First-principles data

Formula  Theory  Work of separation [J/m²]  Shortest distance across [Å]  Interface dipole [eV]
R-3c TeO3(01-12) on Pm-3m TlCl(110)  r2SCAN+rVV10  0.971  2.38  2.33